When an In atom (bonded to 3 Ru of the surface) of reacted InCl3 (split into In (on Ru) and 3 × Cl (on Ru)) on Ru(0001) with a quarter monolayer of atomic oxygen adsorbed at hcp hollows in a (2×2) arrangement (coverage 0.99 per nm²) is calculated with r2SCAN ΔSCF on r2SCAN+rVV10 geometries (remark: its lab check passed, but had no case like this; its calibration, in a metal, may not carry over; other products may be lower), the In 3d5/2 core-electron binding energy (CEBE) from E_F on a scale anchored to one measured line is 443.95 eV.

When an In atom (bonded to 5 O and 1 H; to 6 O without the defect; 2.25 Å from the defect) at an O vacancy holding one H (charge -1; as H on metal; the missing O was bonded to 3 In and 1 Ga; nearest metals Ga at 1.5 Å, Zn at 1.9 Å, Ga at 2.2 Å, Zn at 3.2 Å and Ga at 3.3 Å) in amorphous InGaZnO4 is calculated with r²SCAN (remark: not checked against measurements; a learned potential made the glass; metals trap two of the electrons, and in HSE06 such forms are almost never as stable as charge +1; without the cell's charged background, about 0.2 eV higher per unit of positive charge; with the core hole its sign may differ), the In 1s BE shift (initial state only) vs. mean In BE of the defect-free film is 0.25 eV and the initial-state ΔBE(In 1s) vs. the same atom without the defect is 0.37 eV.

We ran ωB97M-V//ωB97X-D3(BJ) on the gas-phase dissociation CoOF⁻ → CoO⁻ + F (remark: not checked against measurements; a ground state's spin is unsure) and found that its ΔE of dissociation at 0 K is 6.18 eV.

We ran ωB97M-V/SMD//B3LYP-D4 on aqueous WO2(OH)-OWO2OH (before any attack on the bond shown by the dash) and found that its Wiberg bond order (WBO) of the tungsten–oxygen bond to the leaving group is 0.80, its IAO charge on the central W atom is 2.16 e, its leaving O atom charge (IAO) is -0.81 e, its highest occupied orbital eigenvalue ε_H is -11.310 eV and its LUMO energy level (E_LUMO, potentially a diffuse state) is 0.129 eV.

We ran r2SCAN-D4/SMD//B3LYP-D4 with no outer waters on the aqueous equilibrium [TaO(OH)3(H2O)2] + C2H8O7P2 ⇌ [Ta(C2H6O7P2)(OH)3(H2O)] + 2 H2O (ligand, in any protonation state: 1-hydroxyethane-1,1-diphosphonate) (remark: not checked against measurements, and ωB97M-V/SMD's mean absolute error on binding constants is 8.1 log units) and found that its log_10 K (25 °C) is 16.3.

We ran HSE06-D3(BJ)//r2SCAN+rVV10 on the reaction BH3(g) → BH2* + H* (dissociative adsorption) at neighbouring atoms of two dimers in one row (bare Ge and bare Ge) on adsorbate-free Si(001)-(2×1) (2.36 nm² cell) (remark: r2SCAN+rVV10 missed its lab check on barriers; a higher saddle may lie on the way) and found that its surface reaction barrier from the adsorbed reactant, E_act is 1.06 eV, its E_TS relative to separated reactants is -0.78 eV and its energy barrier of the reverse step is 0.29 eV.

When tetragonal (P42/nmc) HfO2 with Mg on 6.25% of the cation sites and compensating vacancies on 3.12% of the O sites (clamped to the polar phase's (001) plane at 0% biaxial strain, in its own lowest orientation, one quasi-random Hf30Mg2O62 cell) is calculated with r²SCAN (remark: not checked against measurements; the tetragonal cell is distorted, and is tetragonal only on average), the mean optical dielectric constant is 4.57.

When wurtzite-phase GaN ((0001) film at 0% biaxial strain) is calculated with GGA-PBEsol (remark: not checked against measurements), the ε_11^S (static, ⊥ c) is 10.11 and the ε_∥(0) for E ∥ c at fixed strain is 11.19.

We ran scalar-relativistic ωB97M-V on a free pair of neutral cesium and lead atoms (lowest electronic state found, relative to the separate atoms) (remark: not checked against measurements) and found that its interaction energy ΔE_int at 0.4 Å is 9431.7 eV, its interaction energy ΔE_int at 0.45 Å is 6641.4 eV, its interaction energy ΔE_int at 0.5 Å is 4837.7 eV, its interaction energy ΔE_int at 0.6 Å is 2707.7 eV, its interaction energy ΔE_int at 0.7 Å is 1583.7 eV and its interaction energy ΔE_int at 0.8 Å is 976.8 eV.

When the reaction HfCl4 → HfCl3* + Cl* on OH-terminated a-MoO3 (4.1 OH/nm²) as a model for molybdenum native oxide (1.46 nm² cell, gas at 10 Pa) is calculated with transition-state theory on optB88-vdW//r2SCAN+rVV10 (remark: r2SCAN+rVV10 missed its lab check on sticking probabilities; an upper limit; from a constrained structure, not a true saddle; one patch of a glass that a learned potential made; with estimated vibrations), the common logarithm of the forward reaction rate coefficient (per second, from the adsorbed state) at 250 °C is 9.3.

When LuZn2 (space group Imma) (r2SCAN structure, axes a < b < c) is calculated with r2SCAN with spin–orbit coupling, the v_F (Fermi-surface average) is 6.35 ×10⁵ m/s.

When O-vacancy defect in an a-In-Ga-O film composition of In:Ga = 1:5 (atomic) (180-atom sample no. 6) is calculated with DD-PBE0 + transition-state theory with r2SCAN prefactors (remark: a learned potential made the glass; not checked against measurements; corrected for the glass's own relaxation), the base-10 logarithm of the defect diffusivity in cm²/s at 100 °C in the +2 charge state is -27.3, the base-10 logarithm of the defect diffusivity in cm²/s at 200 °C in the +2 charge state is -21.7, the base-10 logarithm of the defect diffusivity in cm²/s at 300 °C in the +2 charge state is -18.0 and the base-10 logarithm of the defect diffusivity in cm²/s at 400 °C in the +2 charge state is -15.5.

We ran ωB97M-V//ωB97X-D3(BJ) on the electron-impact fragmentation of HfF3Cl gas into the cation HfF3⁺ and the atomic anion Cl⁻ (remark: not checked against measurements) and found that its E_th (thermochemical, 0 K) is 9.74 eV.

When the band of the bend of OH bonded to Si (2 modes per cell) at the reacting site after the step O-MoCl4* + H2O → O-MoCl3(OH)* + HCl (earlier: MoCl5 binds at O-H and loses Cl as HCl) on hydroxylated (101) face of α-cristobalite SiO2 with 4.9 OH nm⁻² present as single silanols (1.6 nm² cell) is calculated with GGA-PBEsol (remark: not checked against measurements; the product may have lower forms), the infrared intensity I_⊥ (per cell, field perpendicular to the surface plane) is 140 km/mol.

When Ruddlesden-Popper Ba2HfO4 ((001) film at +2% biaxial strain, space group I4/mmm) is calculated with r2SCAN+rVV10 (remark: not checked against measurements; functionals give different space groups), the mean distance between barium and its coordinating neighbours is 2.868 Å, the d_min of Ba bonds is 2.603 Å, the Ba effective coordination number is 8.4, the largest barium shift from the ideal position is 0.06 Å, the mean distance between hafnium and its coordinating neighbours is 2.105 Å and the d_min of Hf bonds is 2.082 Å.

When the etch step *AuF2 + *F → AuF3(g) (the Au is an adatom, and takes F from the terrace) on Au(111) + 7.7 F nm⁻² (terrace) (1.16 nm² cell) is calculated with r2SCAN+rVV10 (remark: not checked against measurements; a higher saddle may lie on the way; a lower path may exist; a structure isn't fully relaxed), the barrier height is 0.69 eV and the reverse activation energy from the adsorbed products is 0.35 eV.

When the reaction Si-H + HF → Si-F + H2 of one molecule with one Si-H bond in hydrogenated amorphous silicon carbide (SiC:H) with 42% H (modelled as Si40C44H60) (at one 1.51 Å bond picked as typical, with the attacked Si bonded to 1 H and 3 C, and the leaving H to 1 Si, at the transition state) is calculated with r2SCAN+rVV10 (remark: the glass is a bond-switching model), the partial-Hessian imaginary frequency (remaining host atoms fixed) is 591 cm^-1, the internuclear distance r between the attacked silicon and the leaving hydrogen is 1.82 Å, the r(Si_attacked–F_molecule) is 2.31 Å, the d(F_molecule–H_transferred) is 1.21 Å and the internuclear distance r between the leaving and transferred H atoms is 0.93 Å.

When the complex formed by antisite C on the Si sublattice and Sc at the Si position in 4H-SiC (space group P63mc, #186) (4H polytype, charge 0, Cs symmetry, local vibrational mode: the 3rd highest of 4, mostly of atoms other than the defect's C, in a phonon gap) is calculated with PBEsol at r2SCAN's lattice (remark: its lab check passed, but had no case like this), the harmonic frequency is 665 cm^-1.

We ran RPBE on Mo self-diffusion along the Σ5 (001) twist grain boundary in bcc Mo (remark: the same calculation in r2SCAN missed its lab check) and found that its activation energy Q for diffusion parallel to [310], incl. any defect formation is 1.81 eV, its activation energy Q for diffusion parallel to [-130], incl. any defect formation is 1.81 eV and its minimum activation energy over directions, referenced to bulk diffusion is -2.14 eV.

We ran HSE on an O vacancy in amorphous In-Ga-Zn oxide (In:Ga:Zn = 2:1:3) (162-atom sample no. 7) (remark: a learned potential made the glass; not checked against measurements; the RPA puts such levels lower in energy) and found that its thermodynamic (+2/0) level measured downwards from the conduction band minimum, with the site optimized separately for each charge state is -0.21 eV.

When gaseous CoCl2(NHMe2) (name: dichloro(dimethylamine)cobalt) is calculated with r2SCAN-D4//ωB97X-D3(BJ) (remark: not checked against measurements), the vertical ionization energy is 8.52 eV, the IE_ad is 8.28 eV, the vertical first electron affinity is 1.35 eV and the AEA to a weakly bound anionic complex of fragments is 1.51 eV.

When the complex formed by In at the Hf position and the O vacancy in monoclinic HfO2 (charge +2, spin 1/2, on the O site with 3 Hf at a mean 2.08 Å, about C1 symmetry, nucleus: In with 6 O at 2.09 to 2.22 Å, part of the defect, 2.2 Å from the atom with the most spin) is calculated with r2SCAN on HSE06 geometries (remark: the sign means little, as η is near 1), the e²Qq/h of ¹¹⁵In is -194 MHz.

When gaseous SiCl3⁻ (singlet, anion of: silicon trichloride) is calculated with ωB97X-D3(BJ), the harmonic frequency 1 of 6 (lowest to highest) is 153 cm^-1, the harmonic frequency 2 of 6 (lowest to highest) is 153 cm^-1, the harmonic frequency 3 of 6 (lowest to highest) is 214 cm^-1, the harmonic frequency 4 of 6 (lowest to highest) is 399 cm^-1, the harmonic frequency 5 of 6 (lowest to highest) is 400 cm^-1 and the harmonic frequency 6 of 6 (lowest to highest) is 447 cm^-1.

When O trapped at a vacancy of Si in IrSi (space group Pnma) is calculated with PBEsol on rescaled r2SCAN geometries (remark: not checked against measurements), the log₁₀ c_v for 50% O trapping at 100 °C (c_v in vacancies per host atom) is -16.8, the log₁₀ c_v for 50% O trapping at 400 °C (c_v in vacancies per host atom) is -9.4 and the log₁₀ c_v for 50% O trapping at 800 °C (c_v in vacancies per host atom) is -6.0.

When an O atom (bonded to 1 In, 1 Ga and 1 Zn; 3.04 Å from the defect) at interstitial H (charge -1; as a hydroxyl; nearest metals Zn at 2.5 Å, Ga at 2.5 Å, In at 2.7 Å, In at 2.8 Å and Ga at 3.0 Å) in In-Ga-Zn oxide (amorphous, 3:2:1 metal atomic ratio) is calculated with r²SCAN (remark: not checked against measurements; a learned potential made the glass; metals trap two of the electrons, and in HSE06 such forms are almost never as stable as charge +1; without the cell's charged background, about 0.2 eV higher per unit of positive charge; with the core hole its sign may differ), the O 1s BE shift (initial state only) vs. mean O BE of the defect-free film is -0.06 eV and the initial-state ΔBE(O 1s) vs. the same atom without the defect is -0.08 eV.

When the reaction Si* + F* + HCl(g) → SiCl* + HF(g) at a top Si atom (originally bonded to 3 N and 1 F) on β-Si3N4(0001) surface terminated with 6.0 F and 6.0 NH per nm² (1.50 nm² cell) is calculated with HSE06-D3(BJ)//r2SCAN+rVV10 (remark: not checked against measurements), the reaction energy of the ligand uptake step is 0.48 eV.

We ran r2SCAN with spin–orbit coupling + Boltzmann transport with a constant mean free path on hexagonal Laves phase ScRu2 (r2SCAN structure) (remark: the same calculation in r2SCAN missed its lab check; a component's sign depends on the scattering that is assumed; so anisotropic that a polycrystal's value can lie far from the mean) and found that its low-field ordinary Hall constant at 295 K for a field applied along the a direction (positive if hole-like) is 1.97 ×10⁻¹⁰ m³/C, its ordinary Hall resistivity per unit field ρ_H/B at 295 K for weak B along c (negative for electron-like conduction) is -1.49 ×10⁻¹⁰ m³/C and its ordinary ⟨R_H⟩ (295 K, B → 0, orientation average) is 0.817 ×10⁻¹⁰ m³/C.

We ran r2SCAN+rVV10 on a Ru atom (bonded to 5 C, and to 2 N and 2 Al of the surface) of intact adsorbed RuCp2 on bare AlN(10-10) (coverage 1.08 per nm²) (remark: partly dissociated, with a bond stretched by over 18%) and found that its smallest bond length d(Ru–C) is 2.14 Å, its d_max(Ru–C) is 2.17 Å, its d(Ru–N_surf) is 2.30 Å, its d(Ru–Al_surf) is 2.66 Å and its vertical distance above the highest heavy atom of the adsorbate-free surface is 1.7 Å.

When an O atom (in C5H7O2; bonded to C, and to Mg of the surface; accepting an H bond from O; one of 2 alike) of reacted acetylacetone (enol) (split into C5H7O2 (on Mg) and H (on O)) on bare MgO(100) (coverage 0.71 per nm²) is calculated with r2SCAN ΔSCF on r2SCAN+rVV10 geometries (remark: not checked against measurements; other products may be lower), the O 1s BE shift (ref. C-bonded O in Hacac gas) is -1.74 eV, the initial-state part of the O 1s shift (relative to O bonded to C in gaseous Hacac) is -0.83 eV and the final-state (screening) part of the O 1s shift (relative to O bonded to C in gaseous Hacac) is -0.91 eV.

When the etch step (*Si)SiH(OH)2 + H(g) → *Si• + SiH2(OH)2(g) (H• breaking the last Si-Si back bond) on Si(111), with one H on each top Si atom (1.15 nm² cell) is calculated with r2SCAN+rVV10 (remark: this method missed its lab check on barriers; no saddle was found; semilocal DFT tends to lower or remove radicals' barriers), the activation barrier relative to the initial state is 0.00 eV and the effective barrier including desorption, defined as the largest rise from any state to a later state is 0.29 eV.

We ran harmonic transition-state theory on rev-vdW-DF2 on SiClI2* dissociation to SiClI* + I* on Si-terminated PtSi(011) (cell axes ordered b < a < c) (remark: this method missed its lab check on barriers; further bonds break past the saddle) and found that its log₁₀(k_−1/s⁻¹), reverse step, per site with θ = 1 for each reacting adsorbate, T = 300 °C is 11.1.

We ran scalar-relativistic LDA on a free pair of neutral krypton and palladium atoms (lowest electronic state found, relative to the separate atoms) (remark: not checked against measurements) and found that its interaction energy ΔE_int at 0.3 Å is 10005.9 eV, its interaction energy ΔE_int at 0.35 Å is 6747.9 eV, its interaction energy ΔE_int at 0.4 Å is 4786.7 eV, its interaction energy ΔE_int at 0.45 Å is 3384.0 eV, its interaction energy ΔE_int at 0.5 Å is 2419.1 eV and its interaction energy ΔE_int at 0.6 Å is 1342.9 eV.